First-principles data

Calculations on O vacancy with added N near the amorphous La2O3/amorphous HfO2 interface (at a depth of 0.5 Å in amorphous HfO2 from interface 1) with HISS (remark: one site in one model; includes a wider rearrangement of the stack; the same calculation in HSE06 missed its lab check) yield a transition level above valence band of amorphous La2O3 (+5/+4) of 1.63 eV, a transition level above valence band of amorphous La2O3 (+4/+3) of 2.16 eV, a transition level above valence band of amorphous La2O3 (+4/-1) of 2.28 eV, a transition level above valence band of amorphous La2O3 (+3/+1) of 2.29 eV and a transition level above valence band of amorphous La2O3 (+1/-1) of 2.32 eV.
With HISS, we obtain for oxygen vacancy near the a-La2O3/a-SiO2 interface (layer: amorphous La2O3, distance from interface 2: 2.9 Å, bonded atoms: 4 La) (remark: one site in one model; includes a wider rearrangement of the stack; the carrier is trapped on other atoms nearby; not converged with the cell's size; a lower structure may be missing; the same calculation in HSE06 missed its lab check) a transition level above valence band of amorphous La2O3 (+2/+1) of 4.34 eV.